Calculated properties

CaAg2SnS4 in I-42m
functional: EV93
harmonic mean of the directional hole effective masses: 0.731 m₀

Sc3InAlN5 in R3m, at 6 GPa
functional: r2SCAN meta-GGA
harmonic mean of the directional hole effective masses: 0.654 m₀

ZnPb2O2Cl2 in C2/m
functional: rev-vdW-DF2
harmonic mean of the directional hole effective masses: 1.042 m₀

In4Ga2Se5S in P3m1, at 8 GPa
functional: MS-B86bl
harmonic mean of the directional hole effective masses: 0.289 m₀